We ran r2SCAN on HSE06 geometries on N on O's site next to N on O's site in bixbyite In2O3 (Ia-3) (charge +2, spin 1, about C2 symmetry, nucleus: In with 5 O at 2.11 to 2.20 Å and 1 N at 2.47 Å, 2.47 Å from the atom with the most spin, mean of 2 alike) and found that its CQ(¹¹⁵In) is 232 MHz and its Voronoi spin population of the atom is 0.028 electrons.
We ran PBEsol on HSE06 geometries on W on In's site next to a vacancy of Zn in InGaZnO4 (P2/m) (Ga and Zn ordered in rows, charge 0, spin 1/2, on the In site with 6 O at a mean 2.19 Å, about C1 symmetry, nucleus: In with 6 O at 2.16 to 2.21 Å, 3.48 Å from the atom with the most spin) (remark: sensitive to the k-mesh) and found that its CQ(¹¹⁵In) is 156 MHz and its Voronoi spin population of the atom is 0.006 electrons.